## C10H4N2S2 (P21/c)
r²SCAN+D3(BJ) results
shortest bond length from S to its first coordination sphere: 1.707 Å
longest S bond length in the first coordination shell: 1.729 Å

## monoclinic AgSbS₂ (C2/c)
r2SCAN results
shortest bond length from S to its first coordination sphere: 2.389 Å
longest S bond length in the first coordination shell: 2.633 Å

## monoclinic SnBi₄S₇ (Cm)
HSE06 results
shortest bond length from S to its first coordination sphere: 2.610 Å
longest S bond length in the first coordination shell: 3.073 Å

## monoclinic ZrSn₂S₄Se₂ (C2/m)
HSE06+D3 results
shortest bond length from S to its first coordination sphere: 2.561 Å
longest S bond length in the first coordination shell: 2.595 Å

## monoclinic SnPt₄S₁₀ (C2/m)
r²SCAN+D3(BJ) results
shortest bond length from S to its first coordination sphere: 2.383 Å
longest S bond length in the first coordination shell: 2.552 Å

## monoclinic Pb₉Sb₈S₂₁ (C2/c)
HSE06 results
shortest bond length from S to its first coordination sphere: 2.393 Å
longest S bond length in the first coordination shell: 3.278 Å

## monoclinic HfS₃ (P2₁/m)
HSE06+D3 results
shortest bond length from S to its first coordination sphere: 2.056 Å
longest S bond length in the first coordination shell: 2.695 Å

## Al2SeSCl2 (Pm)
HSE06+D3 results
shortest bond length from S to its first coordination sphere: 2.299 Å
longest S bond length in the first coordination shell: 2.314 Å

## monoclinic Cd₂Hg₃S₂Se₃ (Cm), -3.6% biaxial strain in the (100) plane
r2SCAN results
remark: doubtful
shortest bond length from S to its first coordination sphere: 2.515 Å

## SbS2 (C2/m)
r²SCAN+D3(BJ) results
shortest bond length from S to its first coordination sphere: 2.060 Å
longest S bond length in the first coordination shell: 2.737 Å

## monoclinic Sn₅SSe₄ (C2/m)
PBEsol results
shortest bond length from S to its first coordination sphere: 2.895 Å
longest S bond length in the first coordination shell: 2.903 Å

## monoclinic Pb₇S₅Se₂ (C2/m)
HSE06 results
shortest bond length from S to its first coordination sphere: 2.975 Å
longest S bond length in the first coordination shell: 3.009 Å

## monoclinic ZrPt₂S₆ (C2/m)
HSE06+D3 results
shortest bond length from S to its first coordination sphere: 2.345 Å
longest S bond length in the first coordination shell: 2.563 Å

## S (C2/c)
HSE06+D3 results
shortest bond length from S to its first coordination sphere: 1.970 Å
longest S bond length in the first coordination shell: 2.142 Å

## Ge4SSe2Te (P2/m)
r2SCAN results
shortest bond length from S to its first coordination sphere: 2.784 Å
longest S bond length in the first coordination shell: 2.795 Å

## C24H16S2 (P21)
rVV10 results
shortest bond length from S to its first coordination sphere: 1.746 Å
longest S bond length in the first coordination shell: 1.775 Å